Crystal, Symmetry, Functional, Volume per atom [Å3/atom]
ordered Mg0.75Zn0.125Cd0.125Ni, "Cmmm, #65", GGA-PBEsol, 13.4